DFT results

compound & method & result \\
\hline
dissociation of adsorbed TiCl3 into adsorbed TiCl2 and Cl on the N/Ti-terminated TiN(100) surface & rev-vdW-DF2 & d(Ti–Cl) at the transition state for the bond being cleaved 3.52 Å; ν‡ (magnitude of the imaginary frequency, fixed slab) 55 cm⁻¹; net charge on the adsorbate at the saddle point (Bader partitioning) -0.71 e; ΔZPE‡ (forward) -0.01 eV \\
conversion of Al(N(CH3)2)3 and TiCl4 into Al(N(CH3)2)3Cl and TiCl3 (all adsorbed) on the aluminum-terminated (110) face of Al3Ti & rev-vdW-DF2 & d(Ti–Cl) at the transition state for the bond being cleaved 3.15 Å; Al-Cl bond length in the transition state (forming bond) 2.82 Å; ν‡ (magnitude of the imaginary frequency, fixed slab) 136 cm⁻¹; net charge on the adsorbate at the saddle point (Bader partitioning) -2.22 e; ΔZPE‡ (forward) 0.00 eV \\